Computed values

At the HSEsol level, InGaO3 (space group R-3) shows a calculated direct band gap of 3.443 eV. When InGaO3 (β-Ga2O3 type, C2/m) is measured, the band gap is 3.3 eV (approximate).
According to hybrid DFT (HSE06), PbZrO$_3$ (space group Pm$\bar{3}$m, no. 221) (cell parameters taken from PbTiO$_3$) has a calculated band gap of 3.4 eV.
At the LDA+SOC level, Be$_3$Al (space group P$\bar{6}$m2, no. 187) shows a mean density of states in a window of roughly ±0.2 eV centred on E$_F$ of 0.302 states/eV per atom and an average band velocity magnitude at E$_F$ of 8.450 10⁵ m/s.
According to GLLB-SC, ordered SrZr$_{0.5}$Ti$_{0.5}$O$_3$ (space group P4/mcc, no. 124) (+3% biaxial strain parallel to (001)) (remark: doubtful) has an orientationally averaged effective hole mass (harmonic average) of 2.304 m0.